According to r2SCAN+rVV10, the reaction Al (second layer) + Si (top layer) → Al (top layer) + Si (second layer) (direct exchange between the top two layers; the two bonded atoms swap places directly, with no adatom or vacancy to help) on biaxially strained (+3.0%) clean Si(001)-(2×1) (2.51 nm² supercell) (remark: a bare dimer is flat rather than buckled in some state; on this stretched face a flat dimer may be lower) has a zero-point correction to the reaction energy of 0.01 eV.